LAK + Boltzmann transport with a constant mean free path gives Pt2CuAl in P4/mmm (r2SCAN structure) (remark: the same calculation in r2SCAN missed its lab check) an apparent charge-carrier density from the modulus of the mean Hall constant at 295 K of 1.16 ×10²² cm⁻³ and a Hall mobility per nanometre of carrier mean free path (T = 295 K) of 2.69 cm² V⁻¹ s⁻¹. r2SCAN with spin–orbit coupling + Boltzmann transport with a constant mean free path predicts that Ca5Pt2 in C2/c (r2SCAN structure, axes b < c < a) (remark: the same calculation in r2SCAN missed its lab check) has an apparent charge-carrier density from the modulus of the mean Hall constant at 295 K of 2.05 ×10²² cm⁻³ and a Hall mobility per nanometre of carrier mean free path (T = 295 K) of 1.02 cm² V⁻¹ s⁻¹. r2SCAN + Boltzmann transport with a constant mean free path gives In3Te4 in R-3m, rhombohedral (r2SCAN structure) (remark: this method missed its lab check; without dispersion, so weakly bound layers or chains may lie too far apart; so anisotropic that a polycrystal's value can lie far from the mean) an apparent charge-carrier density from the modulus of the mean Hall constant at 295 K of 0.243 ×10²² cm⁻³ and a Hall mobility per nanometre of carrier mean free path (T = 295 K) of 6.05 cm² V⁻¹ s⁻¹. r2SCAN + Boltzmann transport with a constant mean free path gives LiCaSn in P-6m2, hexagonal (r2SCAN structure) (remark: this method missed its lab check) an apparent charge-carrier density from the modulus of the mean Hall constant at 295 K of 0.414 ×10²² cm⁻³ and a Hall mobility per nanometre of carrier mean free path (T = 295 K) of 4.29 cm² V⁻¹ s⁻¹. LAK + Boltzmann transport with a constant mean free path gives D024 HfPt3 (r2SCAN structure) (remark: the same calculation in r2SCAN missed its lab check) an apparent charge-carrier density from the modulus of the mean Hall constant at 295 K of 0.835 ×10²² cm⁻³ and a Hall mobility per nanometre of carrier mean free path (T = 295 K) of 1.06 cm² V⁻¹ s⁻¹. HSE06 + Boltzmann transport with a constant mean free path gives ZrNbP in Pnma (r2SCAN structure, axes b < a < c) (remark: the same calculation in r2SCAN missed its lab check) an apparent charge-carrier density from the modulus of the mean Hall constant at 295 K of 1.66 ×10²² cm⁻³ and a Hall mobility per nanometre of carrier mean free path (T = 295 K) of 1.82 cm² V⁻¹ s⁻¹. r2SCAN with spin–orbit coupling + Boltzmann transport with a constant mean free path gives NaBa2O in Cmme (r2SCAN structure, axes a < c < b) (remark: the same calculation in r2SCAN missed its lab check; without dispersion, so weakly bound layers or chains may lie too far apart) an apparent charge-carrier density from the modulus of the mean Hall constant at 295 K of 3.80 ×10²² cm⁻³ and a Hall mobility per nanometre of carrier mean free path (T = 295 K) of 0.416 cm² V⁻¹ s⁻¹. r2SCAN + Boltzmann transport with a constant mean free path gives Nb2OsB2 in P4/mnc, tetragonal (r2SCAN structure) (remark: this method missed its lab check; the bands' parts of the mean Hall coefficient nearly cancel, so unequal scattering could change even its sign) an apparent charge-carrier density from the modulus of the mean Hall constant at 295 K of 3.87 ×10²² cm⁻³ and a Hall mobility per nanometre of carrier mean free path (T = 295 K) of 0.917 cm² V⁻¹ s⁻¹. LAK + Boltzmann transport with a constant mean free path predicts that NbNiB2 in Pnma, orthorhombic (r2SCAN structure, axes b < a < c) (remark: the same calculation in r2SCAN missed its lab check; so anisotropic that a polycrystal's value can lie far from the mean) has an apparent charge-carrier density from the modulus of the mean Hall constant at 295 K of 2.73 ×10²² cm⁻³ and a Hall mobility per nanometre of carrier mean free path (T = 295 K) of 1.01 cm² V⁻¹ s⁻¹. LAK + Boltzmann transport with a constant mean free path gives Ca2Rh5B4 in Fmmm, orthorhombic (r2SCAN structure, axes a < b < c) (remark: the same calculation in r2SCAN missed its lab check) an apparent charge-carrier density from the modulus of the mean Hall constant at 295 K of 1.17 ×10²² cm⁻³ and a Hall mobility per nanometre of carrier mean free path (T = 295 K) of 2.96 cm² V⁻¹ s⁻¹. LAK + Boltzmann transport with a constant mean free path predicts that Zr5Pd9P7 in Amm2 (r2SCAN structure, axes a < c < b) (remark: the same calculation in r2SCAN missed its lab check) has an apparent charge-carrier density from the modulus of the mean Hall constant at 295 K of 0.471 ×10²² cm⁻³ and a Hall mobility per nanometre of carrier mean free path (T = 295 K) of 2.47 cm² V⁻¹ s⁻¹. r2SCAN with spin–orbit coupling + Boltzmann transport with a constant mean free path predicts that filled beta-Mn-type Mo3Pt2N (r2SCAN structure) (remark: the same calculation in r2SCAN missed its lab check) has an apparent charge-carrier density from the modulus of the mean Hall constant at 295 K of 1.31 ×10²² cm⁻³ and a Hall mobility per nanometre of carrier mean free path (T = 295 K) of 0.676 cm² V⁻¹ s⁻¹. r2SCAN + Boltzmann transport with a constant mean free path gives RuSb in Pnma (r2SCAN structure, axes b < a < c) (remark: this method missed its lab check) an apparent charge-carrier density from the modulus of the mean Hall constant at 295 K of 3.90 ×10²² cm⁻³ and a Hall mobility per nanometre of carrier mean free path (T = 295 K) of 1.30 cm² V⁻¹ s⁻¹. PBEsol + Boltzmann transport with a constant mean free path gives LuCu2 in Imma, orthorhombic (r2SCAN structure, axes a < b < c) (remark: the same calculation in r2SCAN missed its lab check) an apparent charge-carrier density from the modulus of the mean Hall constant at 295 K of 15.6 ×10²² cm⁻³ and a Hall mobility per nanometre of carrier mean free path (T = 295 K) of 0.330 cm² V⁻¹ s⁻¹. r2SCAN + Boltzmann transport with a constant mean free path gives Sc4BCl6 in Pbam (r2SCAN structure, axes c < a < b) (remark: this method missed its lab check; so anisotropic that a polycrystal's value can lie far from the mean) an apparent charge-carrier density from the modulus of the mean Hall constant at 295 K of 0.138 ×10²² cm⁻³. r2SCAN + Boltzmann transport with a constant mean free path predicts that SrSn4 in Cmcm, orthorhombic (r2SCAN structure, axes a < c < b) (remark: this method missed its lab check; the bands' parts of the mean Hall coefficient nearly cancel, so unequal scattering could change even its sign) has an apparent charge-carrier density from the modulus of the mean Hall constant at 295 K of 7.18 ×10²² cm⁻³ and a Hall mobility per nanometre of carrier mean free path (T = 295 K) of 0.593 cm² V⁻¹ s⁻¹. PBEsol + Boltzmann transport with a constant mean free path predicts that Mg3In in P6_3/mmc, hexagonal (r2SCAN structure) (remark: the same calculation in r2SCAN missed its lab check; the mean Hall coefficient's sign depends on the scattering that is assumed) has an apparent charge-carrier density from the modulus of the mean Hall constant at 295 K of 3.27 ×10²² cm⁻³ and a Hall mobility per nanometre of carrier mean free path (T = 295 K) of 1.89 cm² V⁻¹ s⁻¹. HSE06 + Boltzmann transport with a constant mean free path gives MgNi3B2 in P6422 (r2SCAN structure) (remark: the same calculation in r2SCAN missed its lab check; so anisotropic that a polycrystal's value can lie far from the mean) an apparent charge-carrier density from the modulus of the mean Hall constant at 295 K of 0.479 ×10²² cm⁻³ and a Hall mobility per nanometre of carrier mean free path (T = 295 K) of 2.78 cm² V⁻¹ s⁻¹. r2SCAN + Boltzmann transport with a constant mean free path gives Nb4B3C2 in Cmcm, orthorhombic (r2SCAN structure, axes c < a < b) (remark: this method missed its lab check; so anisotropic that a polycrystal's value can lie far from the mean) an apparent charge-carrier density from the modulus of the mean Hall constant at 295 K of 1.18 ×10²² cm⁻³ and a Hall mobility per nanometre of carrier mean free path (T = 295 K) of 2.51 cm² V⁻¹ s⁻¹. LAK + Boltzmann transport with a constant mean free path gives TaIr in Pmma, orthorhombic (r2SCAN structure, axes b < c < a) (remark: the same calculation in r2SCAN missed its lab check) an apparent charge-carrier density from the modulus of the mean Hall constant at 295 K of 28.9 ×10²² cm⁻³ and a Hall mobility per nanometre of carrier mean free path (T = 295 K) of 0.242 cm² V⁻¹ s⁻¹. HSE06 + Boltzmann transport with a constant mean free path gives Lu3Cu4Ge4 in Immm (r2SCAN structure, axes a < b < c) (remark: the same calculation in r2SCAN missed its lab check; so anisotropic that a polycrystal's value can lie far from the mean) an apparent charge-carrier density from the modulus of the mean Hall constant at 295 K of 0.791 ×10²² cm⁻³ and a Hall mobility per nanometre of carrier mean free path (T = 295 K) of 2.62 cm² V⁻¹ s⁻¹. PBEsol + Boltzmann transport with a constant mean free path predicts that V3GeN in Cmcm, orthorhombic (r2SCAN structure, axes a < c < b) (remark: the same calculation in r2SCAN missed its lab check; a lower, magnetic state may exist) has an apparent charge-carrier density from the modulus of the mean Hall constant at 295 K of 7.63 ×10²² cm⁻³ and a Hall mobility per nanometre of carrier mean free path (T = 295 K) of 0.708 cm² V⁻¹ s⁻¹. PBEsol + Boltzmann transport with a constant mean free path gives CdMo6S8 in R-3 (r2SCAN structure) (remark: the same calculation in r2SCAN missed its lab check) an apparent charge-carrier density from the modulus of the mean Hall constant at 295 K of 6.88 ×10²² cm⁻³ and a Hall mobility per nanometre of carrier mean free path (T = 295 K) of 0.289 cm² V⁻¹ s⁻¹. r2SCAN with spin–orbit coupling + Boltzmann transport with a constant mean free path gives SrHg2In2 in I4/mmm, tetragonal (r2SCAN structure) (remark: the same calculation in r2SCAN missed its lab check) an apparent charge-carrier density from the modulus of the mean Hall constant at 295 K of 3.64 ×10²² cm⁻³ and a Hall mobility per nanometre of carrier mean free path (T = 295 K) of 1.06 cm² V⁻¹ s⁻¹. r2SCAN + Boltzmann transport with a constant mean free path predicts that LiPd2Sn in Fm-3m, cubic (r2SCAN structure) (remark: this method missed its lab check; the lattice has imaginary phonons at 295 K in one or more functionals; the bands' parts of the mean Hall coefficient nearly cancel, so unequal scattering could change even its sign) has an apparent charge-carrier density from the modulus of the mean Hall constant at 295 K of 112 ×10²² cm⁻³ and a Hall mobility per nanometre of carrier mean free path (T = 295 K) of 0.0675 cm² V⁻¹ s⁻¹. r2SCAN with spin–orbit coupling + Boltzmann transport with a constant mean free path gives monoclinic LaPt2Ge2 in P2_1/c, monoclinic (r2SCAN structure, axes b < c < a) (remark: the same calculation in r2SCAN missed its lab check; so anisotropic that a polycrystal's value can lie far from the mean) an apparent charge-carrier density from the modulus of the mean Hall constant at 295 K of 8.88 ×10²² cm⁻³ and a Hall mobility per nanometre of carrier mean free path (T = 295 K) of 0.312 cm² V⁻¹ s⁻¹. PBEsol + Boltzmann transport with a constant mean free path gives LaPt in Cmcm, orthorhombic (r2SCAN structure, axes a < c < b) (remark: the same calculation in r2SCAN missed its lab check) an apparent charge-carrier density from the modulus of the mean Hall constant at 295 K of 8.23 ×10²² cm⁻³ and a Hall mobility per nanometre of carrier mean free path (T = 295 K) of 0.667 cm² V⁻¹ s⁻¹. r2SCAN + Boltzmann transport with a constant mean free path predicts that La3Ga in Pm-3m, cubic (r2SCAN structure) (remark: this method missed its lab check; the lattice has imaginary phonons at 295 K in one or more functionals) has an apparent charge-carrier density from the modulus of the mean Hall constant at 295 K of 4.14 ×10²² cm⁻³ and a Hall mobility per nanometre of carrier mean free path (T = 295 K) of 1.37 cm² V⁻¹ s⁻¹. LAK + Boltzmann transport with a constant mean free path gives MgAg2Cd in Fm-3m, cubic (r2SCAN structure) (remark: the same calculation in r2SCAN missed its lab check) an apparent charge-carrier density from the modulus of the mean Hall constant at 295 K of 10.3 ×10²² cm⁻³ and a Hall mobility per nanometre of carrier mean free path (T = 295 K) of 0.652 cm² V⁻¹ s⁻¹. r2SCAN with spin–orbit coupling + Boltzmann transport with a constant mean free path gives BaPdSi in P2_13, cubic (r2SCAN structure) (remark: the same calculation in r2SCAN missed its lab check) an apparent charge-carrier density from the modulus of the mean Hall constant at 295 K of 0.420 ×10²² cm⁻³ and a Hall mobility per nanometre of carrier mean free path (T = 295 K) of 3.19 cm² V⁻¹ s⁻¹. r2SCAN with spin–orbit coupling + Boltzmann transport with a constant mean free path gives Lu4Ni13C4 in Cmmm, orthorhombic (r2SCAN structure, axes c < a < b) (remark: the same calculation in r2SCAN missed its lab check) an apparent charge-carrier density from the modulus of the mean Hall constant at 295 K of 5.11 ×10²² cm⁻³ and a Hall mobility per nanometre of carrier mean free path (T = 295 K) of 0.467 cm² V⁻¹ s⁻¹. LAK + Boltzmann transport with a constant mean free path predicts that Hf2Ag in I4/mmm, tetragonal (r2SCAN structure) (remark: the same calculation in r2SCAN missed its lab check) has an apparent charge-carrier density from the modulus of the mean Hall constant at 295 K of 1.27 ×10²² cm⁻³ and a Hall mobility per nanometre of carrier mean free path (T = 295 K) of 2.26 cm² V⁻¹ s⁻¹.